DFT results

When Al2Ge (P63/mmc, hexagonal) is calculated with r²SCAN+D3(BJ), the formation energy is 0.22 eV/atom.

We ran vdW-DF2 on MnCr2Se4 (P-1, triclinic) (remark: doubtful: it includes the strain energy of another functional's geometry) and found that its formation energy is -0.39 eV/atom.

When Ti2NbSn (Fm-3m) is calculated with LDA, the formation energy is -0.33 eV/atom.

We ran PET-MAD-S 1.6+D3(BJ) (machine-learned potential) on FrAgCu2TeSe (Cm) (1 + 1 superlattice) (remark: doubtful: it relaxed to a cell whose proportions differ from the given one's by over 8%) and found that its formation energy is -0.31 eV/atom.

When BaNiZnBr6 (P312) is calculated with HSE06, the formation energy is -1.46 eV/atom.

We ran SCAN+rVV10 on WRu3In2 (P4/mmm, tetragonal) and found that its formation energy is 0.00 eV/atom.

We ran LDA on BaTcN3 (Cmcm) (remark: doubtful: it includes the strain energy of another functional's geometry) and found that its formation energy is -0.75 eV/atom.

When Ta3Rh5 (Amm2, orthorhombic) is calculated with r²SCAN+SOC, the formation energy is -0.52 eV/atom.